| crystal | theory | remark | reaction entropy at 298 K and 1 bar [J/(mol K)] | zero-point contribution to the reaction enthalpy [kJ/mol] |
|---|---|---|---|---|
| gas-phase ligand-exchange reaction RuOF4 + Al(CH3)3 → RuO(CH3)F3 + Al(CH3)2F | ωB97X-D3(BJ) | - | 15.6 | 4.7 |
| the gas-phase protolysis TaCl5 + CH3OH → Ta(CH3O)Cl4 + HCl | ωB97X-D3(BJ) | - | -3.3 | -9.4 |
| bimolecular oxidative-addition reaction between W(CO)5(g) and Si2H6(g) producing W(SiH3)2(CO)5(g) | ωB97X-D3(BJ) | the bond is only partly broken in the product | -172.3 | 10.5 |
| the gas-phase addition WOF4 + HI → W(OH)F4I | ωB97X-D3(BJ) | - | -126.8 | 12.7 |
| gas-phase ligand-exchange reaction B(CH3)3 + SiH2Cl2 → BCl(CH3)2 + SiH2ClCH3 | ωB97X-D3(BJ) | - | 12.6 | 0.6 |
| gas-phase ligand-exchange reaction TaCl5 + BH3 → TaHCl4 + BH2Cl | ωB97X-D3(BJ) | - | 28.8 | 3.5 |
| gas-phase oxidative addition Rh(EtCp) + HCl → RhH(EtCp)Cl | ωB97X-D3(BJ) | - | -160.3 | 10.7 |
| the gas-phase abstraction Nb(CH3O)5 + H → Nb(CH3O)4(HCHO) + H2 | ωB97X-D3(BJ) | - | 25.6 | -12.4 |